Zr3PtAu2Al3 (P-62m); DFT-r2SCAN; states at Fermi level with spin-orbit coupling 0.33 per eV per atom
YIrC2 (Amm2, No. 38); DFT-r2SCAN; states at the Fermi level per eV per atom of its element (Y 4d) 0.24; states at the Fermi level per eV per atom of its element (Ir 5d) 0.33; states at the Fermi level per eV per atom of its element (C 2p) 0.11
AuSb2Xe2F12 (P-1, No. 2); DFT-HSE06; calculated band gap 2.1 eV
Pt2SnBi2 (P21/m, No. 11); r²SCAN+rVV10; states at the Fermi level 0.38 per eV per atom
Y4Sb3P (Cmmm, No. 65); r²SCAN+rVV10; elastic constant (C11) 129 GPa; elastic constant (C12) 21.2 GPa; elastic constant (C13) 63.4 GPa; elastic constant (C22) 172 GPa; elastic constant (C23) 22.0 GPa; elastic constant (C33) 125 GPa
RbErGeBr6 (P312, No. 149); r²SCAN+rVV10; volume 36 Å³/atom
CaPd2GaGe (P4/nmm, No. 129); DFT-r2SCAN; electrons per atom (filled shells, Ge 4s) 1.5; band centre from the Fermi level (filled shells, Ge 4s) -8.99 eV; electrons per atom (filled shells, Ge 4p) 3.1; band centre from the Fermi level (filled shells, Ge 4p) -3.25 eV
PdZr3S6 (R-3, No. 148); DFT-r2SCAN; nearest neighbours (Zr–S) 2.54 Å; nearest neighbours (Pd–S) 2.59 Å